HSE06-D3(BJ)//r²SCAN+rVV10 run on H-terminated GaN(000-1), reaction GaCl(g) → GaCl* (adsorption of a growth species), 0.75 ML H coverage, 1.05 nm² surface cell (remark: not checked against measurements) finished: adsorbate binding energy Eb (negative if bound) = -1.68 eV
r²SCAN+rVV10 run on one HF molecule on free-standing monolayer h-BN with a triangular nine-atom hole (six B and three N) whose 9 rim atoms each carry one H (remark: r2SCAN+rVV10 missed its lab check on the few such cases measured) finished: adsorption energy (in its physisorption well on the way in, negative if bound) = -0.550 eV, potential energy at the intrapore minimum (free-gas limit taken as zero) = -0.55 eV, adsorption energy (in its physisorption well on the way out, negative if bound) = -0.450 eV
RPBE on rescaled rev-vdW-DF2 geometries run on O adatom on Ir(111), O at its most stable site, 1.7 atoms/nm² (remark: the same calculation in rev-vdW-DF2 missed its lab check on pure metals) finished: oxygen chemisorption energy (gas reference: H2O minus H2, exothermic negative) = 0.81 eV
rev-vdW-DF2//r²SCAN+rVV10 run on AlMe2Cl adsorbate on Si(100)-(2×1) with every dimer atom carrying one F, undissociated, 0.85 molecules/nm² (remark: not checked against measurements; at best metastable, as a reacted form is lower in r2SCAN+rVV10) finished: adsorption energy relative to ½ [AlMe2Cl]2 = -0.13 eV
r²SCAN+rVV10 run on AlMe3 adsorbed on fluorinated anatase TiO2(101), with 5.2 terminal F and 5.2 bridging F per nm², undissociated, 0.86 molecules/nm² (remark: not checked against measurements; the gap nearly closes, so it's sensitive to the cell and method; at best metastable, as a reacted form is lower in r2SCAN+rVV10) finished: ΔE_ads relative to ½ Al2(CH3)6(g) = -0.30 eV
RPBE-D3//r²SCAN+rVV10 run on AlCl3 adsorbed on α-quartz SiO2(0001) with 9.7 geminal silanols per nm², coverage 0.70 per nm², intact (remark: the same calculation in r2SCAN+rVV10 missed its lab check) finished: E_ads (vs. ½ Al2Cl6) = -0.77 eV
HSE06-D3//r²SCAN+rVV10 run on AlMe2Cl adsorbed on hydroxylated monoclinic HfO2(001), with 7.6 bridging OH per nm², coverage 0.95 per nm², intact (remark: not checked against measurements) finished: adsorption energy relative to ½ [AlMe2Cl]2 = -1.69 eV
r²SCAN+rVV10 run on AlCl3-adsorbed hydroxylated wurtzite ZnO(0001) slab with 5.6 bridging OH/nm², undissociated, 0.92 molecules/nm² (remark: not checked against measurements; partly dissociated, with a bond stretched by over 18%; the slab has an unscreened polarization field; at best metastable, as a reacted form is lower in r2SCAN+rVV10; a bond of the surface opens) finished: E_ads (vs. ½ Al2Cl6) = -3.24 eV